Calculated properties

With PBEsol, we obtain for the (10-10) surface of AuS [P63mc] (9.9 Å film) a surface energy σ of 0.21 J/m^2.